DFT results

Formula  Space group  System  Functional  Calculated minimum direct band gap [eV]
In3Al2P4As  R3m  on the lattice of Ga3Al2P4As  sX-LDA  2.092